At the HSE06 level, NaLaSiO4 (Pnma) shows a theoretical direct band gap of 6.06 eV and a theoretical E_gap with SO coupling of 6.06 eV. According to r2SCAN+rVV10, BaSb₂As (#12) has an interband ε2 at 0.5 eV of 4.8, an interband ε2 at 0.75 eV of 5.1, an interband ε2 at 1 eV of 4.7, an interband ε2 at 1.25 eV of 7.0, an interband ε2 at 1.5 eV of 12 and an interband ε2 at 2 eV of 13. According to r2SCAN+rVV10, C₁₉H₂₀INO₃ (#1) has a shear elastic modulus of 5.5 GPa, a Young modulus of 14.4 GPa, a Poisson's ratio (μ) of 0.32, a mass density of 1.70 g/cm³, a bulk modulus under hydrostatic loading of 10.7 GPa and an elastic anisotropy (universal index) of 13. At the r2SCAN+U level, MgZnV₂O₆ (#8) shows an energy above the convex hull of 59 meV/atom and a mass density of 3.64 g/cm³. At the r2SCAN+rVV10 level, C₄H₅N₃ (#15) shows an energy offset between the first and second valence bands of 0.12 eV. According to r²SCAN, Sr₂PdAl₂ (#15) has a ρλ product along the least favorable axis of 43.5 ×10⁻¹⁶ Ω m². According to r2SCAN shifted to the HSE06 gap, AcZnIO6 (P312) has a n(E ⊥ c) at 589 nm of 1.88 and a RI at 589 nm (along c) of 1.87. At the r2SCAN+rVV10 level, Ni₅GeS₂ (#139) shows an enthalpy of formation of -0.4 eV atom⁻¹. According to r²SCAN, CuAg₂Zn₃ (#65) has a reflectance trough wavelength of 490 nm and a reflectance at the dip minimum of 51 %. According to r²SCAN, Pd₈Al₂Si (#12) has an average Bader volume of Pd of 17.6 Å^3, an average Bader volume of Al of 5.9 Å^3 and an average Bader volume of Si of 9.9 Å^3. According to r2SCAN+rVV10, C₁₅H₁₅O₂RuS (#2) has a Vzz(Ru) of 11.4 ×10²¹ V/m², an EFG asymmetry parameter η at the Ru site of 0.88, a Ru quadrupolar coupling magnitude of 127 MHz, a highest Ru NQR frequency of 34.3 MHz, a Vzz(S) of 15.9 ×10²¹ V/m² and an EFG asymmetry parameter η at the S site of 0.53. According to r²SCAN, Ti₃AlO (#63) has a ρλ product along the least favorable axis of 28.4 ×10⁻¹⁶ Ω m².